According to HSE06, triclinic Sr2BiSbV2O10 [P1, triclinic] has an average bond length from Sb to its 5 closest atoms of 2.218 Å.